| Crystal | Space group | System | Method | Atomic volume [Å^3/atom] |
|---|---|---|---|---|
| Cs2PtBi2 | Cmcm, no. 63 | without spin polarization | r2SCAN+rVV10 | 39.7 |
| Li2MnF4 | C2/m, no. 12 | - | PBE+U | 11.4 |